| Formula | Space group | System | Functional | Remark | Result |
|---|---|---|---|---|---|
| atomic phosphorus overlayer on the ruthenium (0001) surface | - | slab cell with a surface area of 1.02 nm² | rev-vdW-DF2 | - | electron work function at a surface coverage of 7.9 nm⁻² 5.54 eV; Bader net charge per adsorbed species (mean) at 7.9/nm² -0.03 e; electron work function at a surface coverage of 9.8 nm⁻² 5.52 eV; Bader net charge per adsorbed species (mean) at 9.8/nm² -0.01 e; electron work function at a surface coverage of 11.8 nm⁻² 5.42 eV; Bader net charge per adsorbed species (mean) at 11.8/nm² 0.01 e |
| cyclopentadienyl adlayer on Si-terminated CoSi<sub>2</sub>(111) | - | slab cell with a surface area of 1.49 nm² | rev-vdW-DF2 | - | electron work function at a surface coverage of 5.4 nm⁻² 4.08 eV; Bader net charge per adsorbed species (mean) at 5.4/nm² -0.88 e |
| atomic nitrogen overlayer on the iridium (111) surface | - | slab cell with a surface area of 1.03 nm² | rev-vdW-DF2 | - | electron work function at a surface coverage of 13.6 nm⁻² 7.23 eV; Bader net charge per adsorbed species (mean) at 13.6/nm² -0.60 e; electron work function at a surface coverage of 15.5 nm⁻² 7.52 eV; Bader net charge per adsorbed species (mean) at 15.5/nm² -0.58 e |
| atomic nitrogen overlayer on the molybdenum (111) surface | - | slab cell with a surface area of 1.2 nm² | rev-vdW-DF2 | the surface itself rearranges | electron work function at a surface coverage of 8.3 nm⁻² 4.60 eV; Bader net charge per adsorbed species (mean) at 8.3/nm² -1.27 e; electron work function at a surface coverage of 11.6 nm⁻² 4.76 eV; Bader net charge per adsorbed species (mean) at 11.6/nm² -1.25 e; electron work function at a surface coverage of 14.1 nm⁻² 5.09 eV; Bader net charge per adsorbed species (mean) at 14.1/nm² -1.23 e |
| fluorine adatom layer on the silicon-terminated Mo<sub>5</sub>Si<sub>3</sub>(110) surface | - | slab cell with a surface area of 1.01 nm² | rev-vdW-DF2 | - | electron work function at a surface coverage of 1.0 nm⁻² 5.19 eV; Bader net charge per adsorbed species (mean) at 1.0/nm² -0.87 e; electron work function at a surface coverage of 4.0 nm⁻² 5.86 eV; Bader net charge per adsorbed species (mean) at 4.0/nm² -0.81 e; electron work function at a surface coverage of 6.0 nm⁻² 6.14 eV; Bader net charge per adsorbed species (mean) at 6.0/nm² -0.79 e |
| Al<sub>2</sub>Cu | I4/mcm, #140 | freestanding 0.57 nm (110) film, 5-layer slab, Al-terminated on both sides, outermost Al–Al interlayer spacing 1.35 Å before relaxation, ordered N adlayer on the top surface at 4.9 atoms/nm² | PBEsol on rescaled r2SCAN geometries | this method missed its lab check on elements' work functions | average work function of the top and bottom surfaces 4.26 eV |
| W grown pseudomorphically on Al(110) | - | overlayer coverage Θ = 1 monolayer | r2SCAN+rVV10 | - | Φ 4.65 eV; minimum first-layer–substrate Al distance 2.56 Å; magnitude of the Hirshfeld spin moment per top-layer atom 0.81 μB; top-layer ε<sub>d</sub> relative to E<sub>F</sub> -0.04 eV |
| Cu | Fm-3m | free-standing 0.57 nm diameter [111] nanowire, 14 atoms per repeat | RPBE on rescaled r2SCAN geometries | this method missed its lab check on elements' work functions | work function Φ 4.07 eV |
| adlayer of Cp on N-terminated ε-TaN(10-11) | - | slab cell with a surface area of 1.12 nm² | rev-vdW-DF2 | a forced packing, past saturation | electron work function at a surface coverage of 4.5 nm⁻² 3.73 eV; Bader net charge per adsorbed species (mean) at 4.5/nm² -0.48 e |
| TiN | Fm-3m, #225 | freestanding [110]-oriented nanowire, 0.57 nm in diameter,, modeled as a periodic Ti<sub>4</sub>N<sub>4</sub> cell of 8 atoms | RPBE on rescaled r2SCAN geometries | this method missed its lab check on elements' work functions; counted from a Fermi level inside its gap | work function Φ 3.63 eV |
| Rh | Fm-3m, #225 | freestanding 0.44 nm (111) film, 2-layer slab | RPBE on rescaled r2SCAN geometries | this method missed its lab check on elements' work functions; the relaxation wasn't fully converged | work function Φ 4.99 eV |
| W | Im-3m, #229 | freestanding 1.35 nm (110) film, 6-layer slab | PBEsol on rescaled r2SCAN geometries | this method missed its lab check on elements' work functions | work function Φ 4.90 eV |